We ran r2SCAN+rVV10 on NaAgGa2O4 [I-4] and found that its density is 5.31 g/cm³, its energy above competing phases is 65 meV/atom and its cohesive energy is 4.44 eV/atom. We ran r2SCAN on Li2ScTl [R-3m, #166] and found that its density is 5.41 g/cm³, its energy above competing phases is 17 meV/atom, its cohesive energy is 2.58 eV/atom and its states at Fermi level is 0.46 per eV per atom. When SrPbMn2O6 [Imma, #74] is calculated with r2SCAN+U, the density is 6.71 g/cm³, the energy above competing phases is 239 meV/atom and the states at Fermi level is 0.26 per eV per atom. When Tl2BaSnSe4 [I-42m, #121] is calculated with r2SCAN+rVV10, the density is 6.77 g/cm³ and the cohesive energy is 3.62 eV/atom. When RbNaCu2O4 [Pmmn] is calculated with r2SCAN+rVV10, the density is 4.05 g/cm³, the energy above competing phases is 36 meV/atom and the cohesive energy is 3.84 eV/atom. When Cu2HgTe2 [P21/c] is calculated with r2SCAN, the density is 7.83 g/cm³, the energy above competing phases is 41 meV/atom, the cohesive energy is 2.63 eV/atom and the states at Fermi level is 0.146 per eV per atom. We ran r2SCAN+rVV10 on CsCrICl2 [Cmcm, #63] and found that its density is 3.92 g/cm³, its energy above competing phases is 5 meV/atom and its cohesive energy is 3.34 eV/atom. We ran r2SCAN+rVV10 on Ac3BiSe3 [C2] and found that its density is 8.51 g/cm³ and its cohesive energy is 5.23 eV/atom. When BaBi2O6 [P-31m, #162] is calculated with rev-vdW-DF2, the density is 6.81 g/cm³ and the energy above competing phases is 10 meV/atom. When BeCoSiO4 [I-4] is calculated with r2SCAN+U, the density is 3.64 g/cm³. When Fe5O7 [Cm] is calculated with r2SCAN+U, the density is 5.54 g/cm³ and the energy above competing phases is 126 meV/atom. We ran r2SCAN on HfNbP [Pnma] and found that its density is 10.00 g/cm³, its energy above competing phases is -105 meV/atom, its cohesive energy is 6.52 eV/atom and its states at Fermi level is 0.45 per eV per atom. We ran r2SCAN on YNiSb2 [P4/nmm, #129] and found that its density is 7.29 g/cm³, its energy above competing phases is 73 meV/atom, its cohesive energy is 4.22 eV/atom and its states at Fermi level is 0.55 per eV per atom. When NaYBe4N4 [I4/mcm, #140] is calculated with r2SCAN+rVV10, the density is 3.23 g/cm³, the energy above competing phases is 34 meV/atom and the cohesive energy is 5.26 eV/atom. When CsLi2Cl3 [Pbcn] is calculated with r2SCAN+rVV10, the density is 2.78 g/cm³, the energy above competing phases is 1 meV/atom and the cohesive energy is 3.52 eV/atom. We ran r2SCAN+rVV10 on RbNaTe3 [Cmc21, #36] and found that its density is 4.59 g/cm³, its energy above competing phases is 50 meV/atom and its cohesive energy is 2.63 eV/atom.